First-principles data

| Formula | Space group | Functional | Result |
|---|---|---|---|
| Ho1 Li3 Sb2 | #164 | DFT (r2SCAN) | mean Bader basin volume (Li) 3.8 Å³; mean Bader basin volume (Ho) 18.3 Å³; mean Bader basin volume (Sb) 48.4 Å³ |
| Ag1 Pd2 Pt4 | #12 | DFT (r2SCAN) | mean Bader basin volume (Pd) 14.6 Å³; mean Bader basin volume (Pt) 16.1 Å³; mean Bader basin volume (Ag) 14.1 Å³ |
| Ag1 V1 Zn2 | #123 | DFT (r2SCAN) | mean Bader basin volume (V) 12.7 Å³; mean Bader basin volume (Ag) 17.0 Å³; mean Bader basin volume (Zn) 14.8 Å³ |
| Ga2 I8 Sr1 | #12 | r²SCAN+rVV10 | mean Bader basin volume (Sr) 20.7 Å³; mean Bader basin volume (Ga) 15.4 Å³; mean Bader basin volume (I) 54.2 Å³ |
| Ba3InTc2O9 | P63/mmc | DFT (r2SCAN) | mean Bader basin volume (Ba) 22.1 Å³; mean Bader basin volume (In) 10.8 Å³; mean Bader basin volume (Tc) 9.7 Å³; mean Bader basin volume (O) 12.8 Å³ |
| SrSeO3 | P1 | DFT (r2SCAN) | mean Bader basin volume (Sr) 17.4 Å³; mean Bader basin volume (Se) 18.9 Å³; mean Bader basin volume (O) 17.3 Å³ |
| Ba1 Bi1 Lu1 O6 Sr1 | #7 | DFT (r2SCAN) | mean Bader basin volume (Ba) 22.5 Å³; mean Bader basin volume (Sr) 17.3 Å³; mean Bader basin volume (Lu) 11.5 Å³; mean Bader basin volume (Bi) 12.2 Å³; mean Bader basin volume (O) 14.5 Å³ |
| Ag4 Ca1 Zn2 | #139 | DFT (r2SCAN) | mean Bader basin volume (Ca) 13.7 Å³; mean Bader basin volume (Ag) 21.1 Å³; mean Bader basin volume (Zn) 15.2 Å³ |
| Nb12 Pt3 Rh1 | #47 | DFT (r2SCAN) | mean Bader basin volume (Nb) 15.4 Å³; mean Bader basin volume (Rh) 21.3 Å³; mean Bader basin volume (Pt) 23.3 Å³ |
| Au1 In1 Sr2 | #123 | DFT (r2SCAN) | mean Bader basin volume (Sr) 20.7 Å³; mean Bader basin volume (Au) 37.4 Å³; mean Bader basin volume (In) 43.2 Å³ |
| Ba1 F11 Np2 | #46 | r²SCAN+U | mean Bader basin volume (Ba) 24.6 Å³; mean Bader basin volume (Np) 15.5 Å³; mean Bader basin volume (F) 16.5 Å³ |
| Au1 Pt1 Zn2 | #123 | DFT (r2SCAN) | mean Bader basin volume (Pt) 18.5 Å³; mean Bader basin volume (Au) 19.4 Å³; mean Bader basin volume (Zn) 10.9 Å³ |
| B2 C1 Fe2 Y1 | #139 | DFT (r2SCAN) | mean Bader basin volume (Y) 13.2 Å³; mean Bader basin volume (Fe) 12.2 Å³; mean Bader basin volume (B) 8.1 Å³; mean Bader basin volume (C) 14.4 Å³ |
| Al8 Fe4 Mg1 | #139 | DFT (r2SCAN) | mean Bader basin volume (Mg) 6.1 Å³; mean Bader basin volume (Fe) 21.9 Å³; mean Bader basin volume (Al) 11.6 Å³ |
| Ge1 Si1 Ti1 | #15 | DFT (r2SCAN) | mean Bader basin volume (Ti) 10.2 Å³; mean Bader basin volume (Ge) 17.4 Å³; mean Bader basin volume (Si) 17.2 Å³ |
| Rb2 S6 Sb2 U1 | #12 | r²SCAN+rVV10 | mean Bader basin volume (Rb) 28.6 Å³; mean Bader basin volume (U) 19.9 Å³; mean Bader basin volume (Sb) 20.5 Å³; mean Bader basin volume (S) 32.0 Å³ |
| Ir1 Mn1 Zn2 | #139 | DFT (r2SCAN) | mean Bader basin volume (Mn) 10.9 Å³; mean Bader basin volume (Ir) 20.5 Å³; mean Bader basin volume (Zn) 11.9 Å³ |
| Pd3 Sb1 Sr1 | #74 | DFT (r2SCAN) | mean Bader basin volume (Sr) 20.0 Å³; mean Bader basin volume (Pd) 22.8 Å³; mean Bader basin volume (Sb) 25.0 Å³ |
| Zr2WZn | P4/mmm | DFT (r2SCAN) | mean Bader basin volume (Zr) 15.3 Å³; mean Bader basin volume (W) 24.2 Å³; mean Bader basin volume (Zn) 20.1 Å³ |
| C1 Ge1 Mn3 | #140 | DFT (r2SCAN) | mean Bader basin volume (Mn) 10.4 Å³; mean Bader basin volume (Ge) 17.1 Å³; mean Bader basin volume (C) 9.9 Å³ |
| Co1 Pd2 Ti3 | #123 | DFT (r2SCAN) | mean Bader basin volume (Ti) 10.4 Å³; mean Bader basin volume (Co) 16.6 Å³; mean Bader basin volume (Pd) 20.7 Å³ |
| Ba3 In1 O1 | #221 | r²SCAN+rVV10 | mean Bader basin volume (Ba) 30.3 Å³; mean Bader basin volume (In) 56.7 Å³; mean Bader basin volume (O) 16.6 Å³ |
| Ba2 H1 O6 Ru1 | #8 | DFT (r2SCAN) | mean Bader basin volume (Ba) 22.9 Å³; mean Bader basin volume (Ru) 8.9 Å³; mean Bader basin volume (O) 14.3 Å³; mean Bader basin volume (H) 2.5 Å³ |
| Ag3 Ga1 Zn4 | #123 | DFT (r2SCAN) | mean Bader basin volume (Ag) 17.5 Å³; mean Bader basin volume (Zn) 14.0 Å³; mean Bader basin volume (Ga) 16.9 Å³ |
| SrPt2ZnGa | I-4m2 | DFT (r2SCAN) | mean Bader basin volume (Sr) 18.0 Å³; mean Bader basin volume (Pt) 26.4 Å³; mean Bader basin volume (Zn) 13.8 Å³; mean Bader basin volume (Ga) 15.0 Å³ |
| Co1 Gd3 | #62 | DFT (r2SCAN) | mean Bader basin volume (Gd) 26.2 Å³; mean Bader basin volume (Co) 28.2 Å³ |
| Ir2 Ni1 Sc3 | #65 | DFT (r2SCAN) | mean Bader basin volume (Sc) 9.9 Å³; mean Bader basin volume (Ni) 18.8 Å³; mean Bader basin volume (Ir) 24.7 Å³ |
| Hf2 Pd1 V1 | #123 | DFT (r2SCAN) | mean Bader basin volume (Hf) 16.5 Å³; mean Bader basin volume (V) 16.6 Å³; mean Bader basin volume (Pd) 22.4 Å³ |
| Pd1 S2 Se4 Ta2 | #12 | r²SCAN+rVV10 | mean Bader basin volume (Pd) 18.5 Å³; mean Bader basin volume (Ta) 12.5 Å³; mean Bader basin volume (Se) 25.7 Å³; mean Bader basin volume (S) 23.9 Å³ |
| Cu1 Ru5 V4 | #123 | DFT (r2SCAN) | mean Bader basin volume (V) 9.1 Å³; mean Bader basin volume (Ru) 17.0 Å³; mean Bader basin volume (Cu) 11.0 Å³ |
| Cr2 Lu1 O8 Y1 | #22 | r²SCAN+U | mean Bader basin volume (Lu) 11.5 Å³; mean Bader basin volume (Y) 11.8 Å³; mean Bader basin volume (Cr) 7.6 Å³; mean Bader basin volume (O) 14.5 Å³ |
| Ni2 Zn1 Zr1 | #194 | DFT (r2SCAN) | mean Bader basin volume (Zr) 13.7 Å³; mean Bader basin volume (Ni) 14.8 Å³; mean Bader basin volume (Zn) 13.8 Å³ |